Calculated properties

HSE06 hybrid DFT run on In on Hf's site near the interface of amorphous HfO2 on amorphous In3GaZn2O8, 5.7 Å into the amorphous HfO2 from interface 1, at a site bonded to 6 O (remark: one site in one model; one charge is only metastable; the glass itself may hold the carrier; this method missed its lab check) finished: 0/-1 CTL referenced to the VBM of amorphous In3GaZn2O8 = -0.25 eV, trap level (0/-1) below EC of a-In3GaZn2O8 = 2.51 eV, 0/-1 CTL referenced to the VBM of amorphous HfO2 = 0.22 eV, trap level (0/-1) below EC of a-HfO2 = 5.33 eV
HISS run on interstitial O near the interface of amorphous Al2O3 on amorphous In3GaZn2O8, 5.6 Å into the amorphous Al2O3 from interface 1, bonded to 1 Al + 1 O at charge 0, bonded to 3 Al at charge -2 (remark: one site in one model; a metastable level in HSE06; the defect moves or rebonds away from this site; its depth differs with its charge; the same calculation in HSE06 missed its lab check) finished: 0/-1 CTL referenced to the VBM of amorphous In3GaZn2O8 = 2.82 eV, -1/-2 CTL referenced to the VBM of amorphous In3GaZn2O8 = 2.33 eV